compound  space group  theory  colour parameter L*  a* value  b* coordinate in CIELAB colour space  CIELAB chroma C*
orthorhombic La3Ag2Zn3  No. 63  DFT (r2SCAN)  83  1  6  6
hexagonal Ca3N  No. 193  r2SCAN+rVV10  61  35  24  42
CaPd2Sn2  C2/m  DFT (r2SCAN)  80  -3  16  16
orthorhombic Mg2PdGa3  No. 25  DFT (r2SCAN)  89  -2  1  2
hexagonal LaMg3Ag2  No. 191  DFT (r2SCAN)  87  1  6  6
monoclinic Ba2ZnGe2  No. 12  DFT (r2SCAN)  77  1  0.00  1
tetragonal Hf2CoB2  No. 127  DFT (r2SCAN)  73  1  -2  3
monoclinic Ti2SnS4  No. 12  DFT (r2SCAN)  67  -1  14  14